Computed values

scalar-relativistic Hartree-Fock gives a single gas-phase pair of neutral N and V atoms (lowest-energy spin-unrestricted solution found) (remark: unlike r2SCAN's) a difference between the numbers of majority- and minority-spin electrons at 0.4 Å of 2 and a difference between the numbers of majority- and minority-spin electrons at 0.6 Å of 4.

r²SCAN-D4//ωB97X-D3(BJ) gives the product complex of the gas-phase silylation TiCpCl3 + SiH4 → Ti(SiH3)Cl3 + CpH (multiplicity = 1) (remark: not checked against measurements) an enthalpy minus the summed enthalpies of the isolated reactants, all at 298 K of 163.1 kJ mol⁻¹.

r²SCAN gives a W(110)/a-Al₂O₃/W(110) stack with 6.2 × 10¹⁴ cm⁻² of additional O (interface #1) (remark: one small model of the interface) an areal number density of W-Al interface bonds (electrode to oxide) of 1.8 per nm², an arithmetic mean of the W-Al bond lengths linking the electrode to the oxide of 2.67 angstrom, an areal number density of W-O interface bonds (electrode to oxide) of 28.2 per nm² and an arithmetic mean of the W-O bond lengths linking the electrode to the oxide of 2.16 angstrom.

ωB97M-V//ωB97X-D3(BJ) predicts that the dissociation of gaseous NI₂⁺ into NI and I⁺ (remark: not checked against measurements; a ground state's spin is unsure) has an energy change on dissociation at 0 K of 2.57 eV.

HSE06 gives diffusion of the O vacancy along the (001) twin boundary in monoclinic HfO2 (charge state of the defect: +2) (remark: not checked against measurements; no finite-size charge correction) a [100] migration barrier of 1.32 eV, a [010] migration barrier of 1.28 eV and a lowest activation energy for migration along the boundary minus that in the bulk of 0.44 eV.

PBEsol gives the band of the Si-O stretch of OH bonded to Si (mixed with the bend of OH bonded to Si; motion of the slab's own bonds; the lower in wavenumber of 2 such; one mode per cell) at the reacting site after the step Hf-O-H* + ZrCl4 → Hf-O-ZrCl3* + HCl (earlier: HfCl4 binds at O-H and loses Cl as HCl, then H2O replaces the grafted group's Cl with OH, releasing HCl (three times)) on hydroxylated α-cristobalite SiO₂(101) (single silanols, 4.9 OH/nm²) (slab model with a cell area of 1.6 nm²) (remark: such values missed their lab check in r2SCAN+rVV10; the product may have lower forms) a harmonic vibrational frequency of 906 cm-1.

optB88-vdW//rev-vdW-DF2 predicts that *CH₃C(CH₂)(CH₃)N → *CH₃C(CH₂)CH₃ + *N on TaSi₂(10-12) (Si-terminated) (remark: the same calculation in rev-vdW-DF2 missed its lab check; the surface itself rearranges; the barrier may be far too high, as the path may not begin at the reactant's lowest pose) has an activation energy (Ea) relative to the adsorbed reactant state of 0.73 eV.

r²SCAN predicts that a Zn atom (bonded to 4 O; to 5 O without the defect; 2.38 Å from the defect) at interstitial H (charge +1; as a hydroxyl; nearest metals Zn at 2.4 Å, In at 2.5 Å, Zn at 2.6 Å, In at 2.7 Å and Zn at 2.7 Å) in amorphous In-Zn oxide (In:Zn = 1:1) (remark: such values missed their lab check; a learned potential made the glass; includes a lasting rearrangement of the glass) has a ⁶⁷Zn C_Q of 12.0 MHz and an asymmetry parameter η of the electric field gradient tensor of 0.29.

B3LYP-D4/C-PCM gives the third transition state in the aqueous cleavage of the Ge-Cl bond of Ge(OH)3-Cl by water (3 further explicit waters, in pure water, associative path; at this point: Ge-Cl breaks) a Ge–Cl(leaving group) distance of 2.775 angstrom and a magnitude of the imaginary frequency ν‡ of 71 cm-1.

r²SCAN on PBEsol geometries predicts that anti-site disordering in NbAl₃ (I4/mmm) (tetragonal D022, degree of long-range order 0.50 on a scale from 0 for random to 1 for ordered) (remark: a cell changed shape, which a film might not allow) has a N(EF) of 0.42 states/(eV atom) and an energy per atom relative to the perfect crystal of 0.265 eV per atom.

HSE06 predicts that V_O–H complex near the a-HfO₂/a-InGaZnO₄ interface (a-InGaZnO₄ side of interface 1, d = 1.0 Å) (remark: one site in one model; the passivant doesn't stay bonded at the defect) has a net spin moment, q = +2 of 1 Bohr magnetons, a d(H–O), shortest bond of the H atom, q = +2 of 1.025 angstrom, an IAO-based partial atomic charge on H at total charge +2 of 0.37 e and a max. Hirshfeld spin per atom (In, q = +2) of 0.34 Bohr magnetons.

r²SCAN+rVV10 predicts that a 5-layer stack of MoS2 in AbA CaC BcB AbA BaB stacking (sites lettered from the bottom, anions in capitals) (remark: not checked against measurements) has a change in average atomic-site electrostatic potential from layer 4 to layer 5 (numbered from the bottom up) of -7.7 mV and a net electron transfer from layer 4 to the overlying layer 5 of 0.10 ×10¹² cm⁻².

rev-vdW-DF2 predicts that Si2H6 adsorbed on Si-terminated C49-TiSi2(021) (axes a < c < b) (remark: this method missed its lab check) has a binding energy to the surface (negative if bound) of -0.37 eV and a formation energy relative to SiH₄(g) and H₂(g) of -0.26 eV.

r²SCAN + spin-orbit coupling gives ZrCuSn (Pnma) (r2SCAN structure, axes b < a < c) a ⟨vF⟩ of 4.45 ×10⁵ m/s.

ωB97M-V//ωB97X-D3(BJ) predicts that the gas-phase dissociation SiF3(NEt2)⁺ → SiF3 + NEt2⁺ (rearranged) (remark: not checked against measurements) has an energy change on dissociation at 0 K of 0.98 eV.

r²SCAN gives an O atom (bonded to 2 Ga and 1 Zn; 2.82 Å from the defect) at an O vacancy holding one H (charge -1; as H on metal; the missing O was bonded to 1 In, 1 Ga and 1 Zn; nearest metals Ga at 1.8 Å, Zn at 1.9 Å, In at 2.6 Å, Ga at 2.8 Å and Ga at 3.4 Å) in low-density a-InGaZnO₄ model with ρ = 5.53 g·cm⁻³ (remark: not checked against measurements; a learned potential made the glass; metals trap two of the electrons, and in HSE06 such forms are almost never as stable as charge +1; without the cell's charged background, about 0.2 eV higher per unit of positive charge; with the core hole its sign may differ) an initial-state O 1s core-level shift (CLS) from the mean O binding energy in the defect-free film of 0.67 eV and an O 1s binding energy shift in the initial-state approximation, relative to the same atom without the defect of 0.29 eV.

r²SCAN gives one H atom captured by the C monovacancy in VC (Fm-3m) (nearest neighbors of H: 6 V) (remark: run without spin, though r2SCAN would give the crystal moments) a H Bader charge of -0.62 e and a hydrogen atomic volume V from Bader partitioning of 6.2 Å^3.

r²SCAN + a Boltzmann size-effect model gives ZrNi2Si2 (I4/mmm) ((101) top surface, current in that plane and perpendicular to [010], single crystal with fully diffuse surfaces) (remark: not checked against measurements; its bulk resistivity comes from a calculation that missed its lab check) a resistivity at 295 K for a film thickness of 5 nm of 16.8 μΩ·cm, a resistivity at 295 K for a film thickness of 10 nm of 13.1 μΩ·cm and a resistivity at 295 K for a film thickness of 20 nm of 11.2 μΩ·cm.

ωB97X-D3(BJ) gives the vapor-phase oxidative addition (OA) step RhCl(PF₃) + CH₃CH₂I → Rh(C₂H₅)ClI(PF₃) a Hirshfeld charge of the rhodium atom in the product of 0.29 e.

HSE06 predicts that h-BN (monolayer, free-standing), defect: Y_N (remark: the electrons may not be bound; the same atoms are lower as another defect; such values missed their lab check) has a (0/-1) defect level above the top of the valence band of 4.59 eV and an ε(0/-1) − E_vac of -1.98 eV.

B2GP-PLYP-D3(BJ)//ωB97X-D3(BJ) gives the gas-phase dissociation C2F3 → CF2 + CF (parent molecule: trifluorovinyl radical) (remark: not checked against measurements) a ΔE_diss(0 K) of 2.80 eV.

r²SCAN+rVV10 gives the band of the bend of SiH bonded to three Si (4 modes per cell) at the reacting site after the step Cl* + H* → HCl(g) (at two bonded surface atoms (Si-Cl and Si-H)) on H-terminated Si(110) (apart from the reaction site) (slab model with a cell area of 1.3 nm²) (remark: the product may have lower forms) an intensity-weighted average harmonic wavenumber of 626 cm-1 and a harmonic band position after H → D exchange of 468 cm-1.

r²SCAN+rVV10 gives an isolated slab of 6 cation layers cleaved from bulk α-Ga₂O₃ (corundum, R-3c) along the (0001) plane (planes indexed using lattice constants 5.0, 5.0, 13.4 Å, after adsorption of 2 H₂O on each face of the 22 Å² cell) (remark: not checked against measurements) a mean Bader charge on H₂O at the surface with no bonds to cations of 0.01 e.

LDA predicts that Y/W co-doped tetragonal Hf₀.₅Zr₀.₅O₂ (P42/nmc) with 12.5% Y and 6.25% W on the cation sites (no applied stress, one SQS realization with cell contents Hf₁₃Zr₁₃Y₄W₂O₆₄) (remark: not checked against measurements; the tetragonal cell is distorted, and is tetragonal only on average; the atoms moved further after the cell was relaxed, which leaves some stress) has a shortest pseudocubic lattice parameter of 5.040 angstrom, an intermediate axis length of the pseudocubic unit cell of 5.069 angstrom and a longest pseudocubic lattice constant of 5.165 angstrom.

PBE0-D3(BJ)//ωB97X-D3(BJ) predicts that gaseous TiCl4(AsH3) (name: (arsine)tetrachlorotitanium) (remark: not checked against measurements) has an ionisation energy (vertical) of 9.83 eV, a first adiabatic ionization energy of 9.20 eV, a vertical electron affinity EA_v of 2.31 eV, an adiabatic EA of 2.80 eV and a vertical detachment energy of the anion of 3.16 eV.

rev-vdW-DF2 gives Cu(hfac)2 adsorbed on Al-terminated θ-CuAl2(001) precovered with 15.9 Al per nm² (1.83 nm² cell, hfac: hexafluoroacetylacetonate) (remark: this method missed its lab check on clean surfaces; it may split as it lands) a binding energy to the surface (negative if bound) of -4.62 eV.

HSE06 on r²SCAN geometries gives an O atom (bonded to 1 In and 2 Zn; 3.10 Å from the defect) at an O vacancy holding two H (charge 0; as two H on metals; the missing O was bonded to 2 In and 2 Zn; nearest metals Zn at 1.8 Å, In at 2.2 Å, In at 2.4 Å, Zn at 3.0 Å and Ga at 3.4 Å) in amorphous InGaZnO_x (In/Ga/Zn molar ratio 1/1/2) (remark: such values missed their lab check; a learned potential made the glass) an oxygen-17 quadrupolar coupling C_Q of 4.81 MHz.

HSE06 predicts that V_O–N complex near the a-Al₂O₃/a-InGa₃Zn₂O₈ interface (a-Al₂O₃ side of interface 1, d = 0.7 Å) (remark: one site in one model; this method missed its lab check) has an a_iso (14N, atom with the most spin, q = +2) of 32.0 MHz.

ωB97M-V//ωB97X-D3(BJ) gives gaseous MoCl(CO)5 (name: pentacarbonylchloromolybdenum) (remark: not checked against measurements) an ionisation energy (vertical) of 8.09 eV, a vertical electron affinity EA_v of 2.92 eV, an adiabatic EA of 3.19 eV and a vertical detachment energy of the anion of 3.57 eV.

HSE06 predicts that interstitial O in wurtzite GaN (P63mc) (net spin 1 μB at charge -1 and 0 μB at charge -2, in a metastable form at charge -1) (remark: one charge is never the lowest (negative U); the carrier changes its orbital on the way; such barriers missed their lab check, and real ones can be far lower) has a classical e⁻ capture barrier (CCD curve crossing, q_initial = -1) of 0.02 eV, an electron capture barrier from Marcus theory (initial charge state -1) of 0.07 eV and a Marcus activation energy for hole capture by the defect in charge state -2 of 0.21 eV.

RPBE//r²SCAN+rVV10 predicts that the etch step NF3(g) → 2 F (each on 1 Zr) + F (on 2 Zr) + N (on 1 O), which forms NO, where the NO is held as a cation (NF3 breaking its N-F bond) on ZrO₂(-111) (monoclinic phase, bare surface) (in-plane supercell area: 1.33 nm2) (remark: not checked against measurements) has a reaction barrier with respect to the adsorbed reactant of 0.29 eV, an ETS − E_separated reactants of 0.51 eV, a reverse activation energy of 5.01 eV and a max_(i<j) (Ej − Ei) along the reaction path of 0.51 eV.

r²SCAN+rVV10 gives rutile TiO₂ with 2 Ti replaced by Al and 1 oxygen vacancy in a supercell of 8 formula units ((110) film commensurately strained to a MoO₂ substrate, minimum-energy configuration among those examined, P1, ideal rutile axes ordered a ≤ b) (remark: not checked against measurements; the cell is polar, so this may be a frozen ferroelectric's response; undoped rutile TiO2 comes out much too soft; includes local shifts around the defects) a point-charge polarization with formal ionic charges of 11.5 μC/cm2.